First-principles data

crystal; space group; system; method; remark; result
Mn6IrCo; No. 187; -; HSE06; -; density of states within about 0.4 eV of the Fermi level 0.742 states/eV per atom
Ba2Ag2Cu2Se3S; No. 8; -; DD-RSH-CAM; -; theoretical band gap 2.30 eV
V5W11; P4/mmm; neutral W vacancy (site 4 of 4), 32-atom cell; r²SCAN; -; "mean outward shift of the defect site's first shell of neighbours -0.046 Å; largest shift of a host atom 0.061 Å"
WSe3O12; No. 5; -; MACE-MPA-0 (machine-learned potential); -; "highest zone-centre vibration of the computed cell 745.8 cm⁻¹; energy of mixing from SeO3 and WO3 in the P6322 structure -5.320 meV/atom"
ZrTi5Fe4Cu2; No. 139; -; LDA; -; energy of formation -0.32 eV per atom
Ir2CoZn; No. 99; (110)-oriented surface, 7.6 Å film; LDA; -; "density of states within about 0.2 eV of the Fermi level 1.274 states/eV per atom; spin polarisation near the Fermi level -25.11 %; largest spin moment on one atom 1.332 μB"
MgGdIn; No. 189; -; PBEsol; -; "lattice constant a 7.499 Å; lattice constant c 4.660 Å"
Pd2Bi; No. 36; (010)-oriented surface, 18.2 Å film; HSE06; doubtful: it includes the strain energy of another functional's geometry; surface energy 0.88 J/m²
TaW3Se7Te; No. 156; Mo_W center (site 1 of 3), 16.7% Mo; r2SCAN+D3(BJ); -; "lattice constant a 3.356 Å; lattice constant c 26.38 Å; mean distance from the doped site to its 6 nearest neighbours 2.536 Å; change in volume per atom -0.067 %"
Ir2ZnGa; Fm-3m; Ge substituting for Ga, 1 in 8; HSE06; -; substitution energy 0.21 eV
Ru2AlP; Cmcm; (100) surface, 7.7 Å film; SOGGA; doubtful: it includes the strain energy of another functional's geometry; surface energy 2.46 J/m²
Cu6MnWSe8; No. 115; neutral Se_i center, 32-atom cell, from the pure elements; HSE06; doubtful: it includes the strain energy of another functional's geometry; defect formation energy 1.13 eV
Ni4Cu3Al; No. 139; (100)-oriented surface, 5.4 Å film; HSE12s; -; theoretical band gap 0.00 eV
Na5H4F; C2/m; (110) surface, 9.5 Å film; WC; doubtful: it includes the strain energy of another functional's geometry; surface energy 0.58 J/m²
Mo4S5Se2Te; -; neutral Te_Se center (site 2 of 2) in a sheet, 36-atom cell; SOGGA; doubtful; electron affinity 3.71 eV
Cd2HfSnO6; No. 146; Al_Sn center, 1 in 4; r2SCAN+rVV10; doubtful: it includes the strain energy of another functional's geometry; substitution energy -0.92 eV